With HSE06//r²SCAN+rVV10, we obtain for a single copper adatom on a bare GaAs(110) surface (remark: the same calculation in r2SCAN+rVV10 missed its lab check on barriers; the adatom is metastable, as it's lower once it enters or rearranges the surface; the program warned about an electronic state) an adatom migration barrier for hopping in the second most favorable direction of 0.524 eV.